In2O3:Hf (Ia-3, [Hf] = 9.5×10²⁰ cm⁻³, 3.12% of In sites), periodic array of neutral dopants, site beside 6 O, at the undoped r2SCAN lattice, a competing form, moved to the site beside 6 O, site symmetry -3 by r²SCAN (remark: not checked against measurements) → energy relative to the preferred form with site symmetry 2 0.15 eV, average bond length around Hf 2.092 Å, shift of Hf away from its nominal lattice site 0.00 Å
In2O3 (Ia-3) with Ta on 6.25% of the In sites (1.9×10²¹ cm⁻³), periodic array of neutral dopants, site beside 6 O, at the undoped r2SCAN lattice, a competing form, moved to the site beside 6 O, site symmetry -3 by r²SCAN (remark: not checked against measurements) → energy relative to the preferred form with site symmetry 2 0.24 eV, average bond length around Ta 2.014 Å, shift of Ta away from its nominal lattice site 0.00 Å
In2O3:Zr (Ia-3, [Zr] = 9.5×10²⁰ cm⁻³, 3.12% of In sites), periodic array of neutral dopants, site beside 6 O, at the undoped r2SCAN lattice, a competing form, moved to the site beside 6 O, site symmetry -3 by r²SCAN (remark: not checked against measurements) → energy relative to the preferred form with site symmetry 2 0.21 eV, average bond length around Zr 2.116 Å, shift of Zr away from its nominal lattice site 0.00 Å